Simulation summary

When GdPt2In (P63/mmc) is calculated with DFT-r2SCAN, the magnitude of m_s(Gd) with SOC is 7.05 Bohr magnetons and the net μ_spin (SOC) is 7.27 μB per formula unit.
When LaHfRh2 (Cmcm, orthorhombic) is calculated with DFT-r2SCAN, the principal component of the electric field gradient at the lanthanum site is 11.6 ×10²¹ V/m², the La-site field-gradient asymmetry parameter is 0.15, the La NQCC (absolute value) is 57.6 MHz, the highest La NQR frequency is 12.3 MHz, the principal component of the electric field gradient at the hafnium site is -10.8 ×10²¹ V/m² and the Hf-site field-gradient asymmetry parameter is 0.91.
We ran DFT-r2SCAN on YAgGa2 (Pnma, orthorhombic) and found that its interband part of Im ε(ω) at a photon energy of 0.5 eV is 31, its interband part of Im ε(ω) at a photon energy of 0.75 eV is 35, its interband part of Im ε(ω) at a photon energy of 1 eV is 33, its interband part of Im ε(ω) at a photon energy of 1.25 eV is 32, its interband part of Im ε(ω) at a photon energy of 1.5 eV is 32 and its interband part of Im ε(ω) at a photon energy of 2 eV is 33.
When SrZn2P2 (I4/mmm, tetragonal) is calculated with DFT-r2SCAN, the electron band mass is 0.29 m_0.
When YVSeS3 (P-1) is calculated with r2SCAN+rVV10, the principal component of the electric field gradient at the selenium site is -3.46 ×10²¹ V/m² and the Se-site field-gradient asymmetry parameter is 0.09.
We ran DFT-r2SCAN on La3Au2In (P4/mmm, tetragonal) and found that its R(450 nm) is 52 %, its R(550 nm) is 61 %, its R(633 nm) is 61 % and its R(650 nm) is 60 %.
We ran r2SCAN+rVV10 on SrPdTe (I41md, tetragonal) and found that its shear modulus is 23.4 GPa, its E is 62.6 GPa, its Poisson's ratio σ is 0.34, its crystal density is 6.65 g/cm3, its bulk modulus is 63.0 GPa and its universal elastic anisotropy (A_U) is 0.37.
When Co3Sn2S2 (R-3m) is calculated with DFT-r2SCAN, the interband part of Im ε(ω) at a photon energy of 0.5 eV is 27, the interband part of Im ε(ω) at a photon energy of 0.75 eV is 11, the interband part of Im ε(ω) at a photon energy of 1 eV is 14, the interband part of Im ε(ω) at a photon energy of 1.25 eV is 22, the interband part of Im ε(ω) at a photon energy of 1.5 eV is 23 and the interband part of Im ε(ω) at a photon energy of 2 eV is 15.
When Ba4SnBi (I41/amd, tetragonal) is calculated with DFT-r2SCAN, the NN Ba–Sn separation is 3.61 Å and the NN Ba–Bi separation is 3.67 Å.
When Tl6UO12 (R-3, rhombohedral) is calculated with DFT-r2SCAN, the electron band mass is 0.34 m_0.
We ran r2SCAN+U on EuNpO3 (Pnma, orthorhombic) and found that its magnitude of m_s(Eu) with SOC is 6.59 Bohr magnetons, its magnitude of m_s(Np) with SOC is 2.59 Bohr magnetons and its net μ_spin (SOC) is 9.84 μB per formula unit.
We ran DFT-r2SCAN on BaCa2LaAu4 (R-3m) and found that its R(450 nm) is 20 %, its R(550 nm) is 53 %, its R(633 nm) is 70 % and its R(650 nm) is 69 %.
We ran DFT-r2SCAN on Mo2GaC MAX phase (P63/mmc, hexagonal) and found that its ω_p is 5.26 eV, its rms band velocity at the Fermi level is 5.06 ×10⁵ m/s, its resistivity–mean free path product (ρλ) is 9.31 ×10⁻¹⁶ Ω m², its minimum plasma frequency is 3.82 eV, its ħω_p (max) is 5.85 eV and its ρ × λ (best axis) is 7.68 ×10⁻¹⁶ Ω m².
When HoPt2Si2 (P4/nmm, tetragonal) is calculated with DFT-r2SCAN, the wavelength of the dip in reflectivity is 460 nm and the dip reflectivity R_dip is 35 %.
When EuGe2O5 (C2/c, monoclinic) is calculated with DFT-HSE06, the calculated minimum direct band gap is 0.35 eV.
When ScWRh6 (P4/mmm) is calculated with DFT-r2SCAN, the interband part of Im ε(ω) at a photon energy of 3 eV is 29 and the interband part of Im ε(ω) at a photon energy of 5 eV is 8.8.
We ran DFT-r2SCAN on ordered CaMg0.5Zn3.5 (P-4m2, tetragonal) and found that its average QTAIM charge of Ca is 1.39 e, its average QTAIM charge of Mg is 1.42 e and its average QTAIM charge of Zn is -0.60 e.
We ran r2SCAN+U on Na2CoSi4O10 (P-1, triclinic) and found that its convex hull distance ΔE_hull is 0.0 meV per atom and its crystal density is 2.89 g/cm3.
When Ti8Ni3Pd (P4/mmm, tetragonal) is calculated with DFT-r2SCAN, the V/N is 14.8 Å³/atom.
When CaAu8Zn2 (C2/m, monoclinic) is calculated with DFT-r2SCAN, the R(450 nm) is 65 %, the R(550 nm) is 71 %, the R(633 nm) is 73 % and the R(650 nm) is 73 %.
We ran DFT-r2SCAN on YMg5Cu2 (Immm, orthorhombic) and found that its density of states at the Fermi level is 0.51 per eV per atom.
We ran DFT-r2SCAN on Zr2Se3 (P-31c) and found that its elastic stiffness constant C11 is 119 GPa, its elastic stiffness constant C12 is 32.9 GPa, its elastic stiffness constant C13 is 49.1 GPa, its elastic stiffness constant C33 is 115 GPa, its elastic stiffness constant C44 is 53.8 GPa and its elastic stiffness constant C15 is 3.5 GPa.
We ran DFT-r2SCAN on ScCuGa5 (P4/mmm, tetragonal) and found that its ΔE_f is -0.30 eV per atom.
When Ti5AuIn2 (I4/mmm) is calculated with DFT-r2SCAN, the max. atomic-sphere spin moment m_s is 0.94 Bohr magnetons.